Crystal & Space group & Case & lab value & Method & Remark & Result \\
\hline
SnMgYb & No. 157 & $\mathrm{Ga_{Sn}}$ center (next to 3 Mg and 6 Yb), substitution level 1/9 & - & DFT-r2SCAN & doubtful & unit-cell edge length a 7.562 Å; c-axis length 4.632 Å; mean distance between the dopant and its 9 nearest neighbours 3.045 Å \\
Co$_3$Ir$_3$MoW & No. 187 & neutral $\mathrm{V_{Co}}$ center, cell size N$_{atoms}$ = 24 & - & HISS & - & density of states within about 0.4 eV of the Fermi energy 0.286 states/eV per atom; spin polarization P close to the Fermi level -8.06 %; maximum local spin moment 1.945 μB \\
Pb$_6$TeSe$_3$Br$_4$ & No. 1 & - & - & PET-MAD-S 1.6 (machine-learned potential) & - & ΔH$_f$ -0.86 eV per atom \\
KNaMg2Bi2 & P4mm & neutral Mg vacancy, 24-atom cell & - & TPSS & doubtful & net spin magnetisation per cell 0.222 μB; maximum local spin moment 0.046 μB \\
ordered Na$_{0.625}$Li$_{0.375}$ & No. 229 & $\mathrm{Mg_{Na}}$ center (next to 8 Na), substitution level 1/20 & - & HSE12s & - & density of states within about 0.4 eV of the Fermi energy 0.465 states/eV per atom \\
Li4ZnN2 & R-3m & - & - & mBEEF & - & reciprocal of the direction-averaged inverse hole effective mass 1.240 m₀ \\
CuPt$_7$ & No. 225 & $\mathrm{Re_{Pt}}$ center (next to 12 Pt), substitution level 1/28 & - & PET-MAD-S 1.6 (machine-learned potential) & - & substitution energy E$_{sub}$ -0.84 eV \\
tin(II) telluride (SnTe) & No. 69 & - & - & mBEEF & - & density of states within about 0.4 eV of the Fermi energy 0.257 states/eV per atom \\
Sr$_6$SeTe$_5$ & No. 12 & neutral $\mathrm{V_{Sr}}$ center (site 1 of 2), 36-site supercell, all Δμ = 0 relative to the elemental phases & - & SevenNet-l3i5 (machine-learned potential) & - & defect formation energy 3.85 eV \\
ordered CaPdAs$_{0.75}$P$_{0.25}$ & No. 42 & - & - & PET-OMat-S (machine-learned potential) & - & compression modulus 62 GPa \\
CuSc$_2$Si$_3$ & No. 69 & $\mathrm{Pt_{Cu}}$ center, substitution level 1/6 & - & DFT-PBEsol & - & substitution energy E$_{sub}$ -1.22 eV \\
Al$_6$InP$_4$As$_3$ & No. 160 & - & - & DFT-HSE06 & - & calculated max. energy gap near E$_F$ 1.854 eV; calculated E$_{LUMO}$ − E$_{HOMO}$ 1.854 eV \\
PbSnS2 & C2/m & - & PbSnS2 (Pnma): optical gap = 1.05 eV & HISS & - & calculated VBM–CBM gap 0.29 eV \\
FeCoNi3Pt3 & C2/m & - & - & HISS & - & mean atomic volume 13.6 A^3/atom \\
FeMnSi$_2$ & No. 225 & - & - & r²SCAN-L & - & density of states within about 0.4 eV of the Fermi energy 0.756 states/eV per atom \\
Zn$_3$BeSe$_4$ & No. 215 & - & - & PET-MAD-S 1.6 (machine-learned potential) & - & mean atomic volume 21.2 A^3/atom \\
ordered LaIn$_{0.25}$Ga$_{0.75}$ & No. 166 & (11$\bar{2}$0) surface plane, t$_{film}$ = 13.3 Å & - & DFT-HSE06 & doubtful: it includes the strain energy of another functional's geometry & specific surface energy 0.94 J/m2 \\
MoSi2-type PdTi$_2$ & - & $\mathrm{In_{Ti}}$ center, substitution level 1/18 & - & DFT-r2SCAN & - & substitution energy E$_{sub}$ 0.21 eV \\
Al$_3$FeMn$_2$ & No. 123 & (110) surface plane, t$_{film}$ = 4.0 Å & - & PBEsol+SOC & - & specific surface energy 2.08 J/m2 \\
Ga$_2$In$_2$BAs$_5$ & No. 119 & $\mathrm{Si_{B}}$ center, substitution level 1/5 & - & DFT (LDA) & doubtful: it includes the strain energy of another functional's geometry & substitution energy E$_{sub}$ -1.52 eV \\
ordered W$_{0.5}$Mo$_{0.5}$SSe & No. 31 & vanadium replacing W, substitution level 1/4 & - & optB88-vdW & doubtful: it includes the strain energy of another functional's geometry & substitution energy E$_{sub}$ -0.46 eV \\
Cu2In2SeS3 & C2 & - & - & DFT-r2SCAN & - & modulus of rigidity (Hill average) 26.27 GPa; E$_{Hill}$ 70.08 GPa; mixing enthalpy with respect to I$\bar{4}$2d CuInSe$_2$ and I$\bar{4}$2d CuInS$_2$ 2.498 meV/atom; Poisson's ratio (Hill) 0.334; polycrystalline P-wave velocity 4.580 km s⁻¹; polycrystalline transverse sound velocity 2.288 km s⁻¹ \\
Mg2Fe3P & R-3m & neutral Fe vacancy, 24-atom cell & - & DFT (LDA) & not the ground state & density of states within about 0.4 eV of the Fermi energy 0.897 states/eV per atom; spin polarization P close to the Fermi level -33.97 %; net spin magnetisation per cell 17.16 μB; maximum local spin moment 1.695 μB \\
Y2C3N6 & C2/m & Ag substituting for Y, 1 in 6 & - & DFT-HSE06 & doubtful: the moment doesn't fit the electron count, so bands are partly filled on this k-mesh & calculated max. energy gap near E$_F$ 2.726 eV; calculated E$_{LUMO}$ − E$_{HOMO}$ 0.000 eV; net spin magnetisation per cell 1 μB; maximum local spin moment 0.179 μB \\